Simulation summary

[ωB97M-V//PBE0-D3(BJ) in PySCF] gas-phase reaction AlBrI2 → AlI2 + Br (remark: not checked against measurements): heat of reaction, ΔH, at 298 K = 398.2 kJ mol⁻¹
[r2SCAN-D4//PBE0-D3(BJ)] gas-phase reaction MoF5 + NH3 → MoF4(NH2) + HF (remark: not checked against measurements): ΔrH(298 K) = -13.8 kJ mol⁻¹
[PBE0-D3(BJ)//ωB97X-D3(BJ)] gas-phase silylation reaction SiHCl3 + Si2H6 → SiH3SiCl3 + SiH4 (remark: not checked against measurements): reaction enthalpy ΔH_r (298 K) = -2.9 kJ mol⁻¹
[r2SCAN+rVV10//PBE0-D3(BJ)] gas-phase reaction SiH2I2 → SiHI + HI (remark: not checked against measurements): heat of reaction, ΔH, at 298 K = 268.9 kJ mol⁻¹